Compound	Space group	Case	Theory	Remark	Phonon frequency at 50% cumulative lattice thermal conductivity [THz]	Phonon mean free path Λ corresponding to a normalized cumulative thermal conductivity of 50% [nm]
diamond-cubic Ge	Fd-3m	Ru on Ge's site, neutral, 1e20 defects/cm³, 300 K, relaxation-time approximation	PBEsol (partly with r²SCAN force constants) + T-matrix and Boltzmann transport	the same calculation in r2SCAN missed its lab check; from a small supercell, whose images affect the defect strongly; the host's gap nearly or wholly closes in this functional; sensitive to a small gap between the defect's levels	1.0	660
monoclinic HfO$_2$	P2$_1$/c	substitutional C on the O site, three-coordinate oxygen site, charge state -2, defect density 1 × 10^20 cm^-3, at 300 K, within the RTA, without electron-phonon scattering	HSE06 (partly with r²SCAN force constants) + T-matrix and Boltzmann transport	the same calculation in r2SCAN missed its lab check on dopants that give free carriers; the defect's scattering is probably a little low; the host's anharmonic force constants fit less well than usual	2.1	37
ZnInGaO$_4$	R3m	substitutional B on the Ga site, relaxation time approximation at 300 K, ordered supercell, defect charge +2, B displaced from the lattice site after relaxation, defect density 1e20 cm^-3, excluding scattering by free carriers	r²SCAN + T-matrix and Boltzmann transport	this method missed its lab check on dopants that give free carriers; the defect's scattering is probably a little low; the real, disordered material conducts heat much less well	1.3	220
4H-SiC	-	substitutional Cu on the C site, 4H structure, copper relaxes away from the quasi-cubic carbon site, net charge +3, 1 × 10^20 defects/cm^3, ignoring scattering by free carriers, within the RTA at 300 K	HSE06 (partly with r²SCAN force constants) + T-matrix and Boltzmann transport	the same calculation in r2SCAN missed its lab check on dopants that give free carriers; the defect's scattering is probably a little low; may not be converged in the phonon mesh; from a small supercell, whose images affect the defect strongly	2.4	410
α-Al$_2$O$_3$	-	substitutional Mg on the Al site, defects of charge -1 at 1×10²⁰ cm⁻³, 300 K, single-mode relaxation time approximation, no scattering by free electrons or holes	HSE06 (partly with r²SCAN force constants) + T-matrix and Boltzmann transport	the same calculation in r2SCAN missed its lab check on dopants that give free carriers; the defect's scattering is probably a little low	4.8	52
β-Ga2O3	C2/m	N on O's site, threefold (two tetrahedral Ga neighbors) O site, charge +1, N relaxed off the site, no free-carrier scattering, 1e20 defects/cm³, 300 K, relaxation-time approximation	r²SCAN + T-matrix and Boltzmann transport	this method missed its lab check on dopants that give free carriers; the defect's scattering is probably a little low	2.1	90
wurtzite ZnO	P6$_3$mc	substitutional F on the O site, defects of charge +1 at 1×10²⁰ cm⁻³, 300 K, single-mode relaxation time approximation, no scattering by free electrons or holes	HSE06 (partly with r²SCAN force constants) + T-matrix and Boltzmann transport	the same calculation in r2SCAN missed its lab check on dopants that give free carriers; the defect's scattering is probably a little low	1.9	210
periclase (MgO)	-	substitutional Be on the Mg site, charge q = 0, with off-site relaxation of Be, n$_{def}$ = 1×10²⁰ cm⁻³, T = 300 K, relaxation-time approx.	PBEsol (partly with r²SCAN force constants) + T-matrix and Boltzmann transport	the same calculation in r2SCAN missed its lab check	5.7	30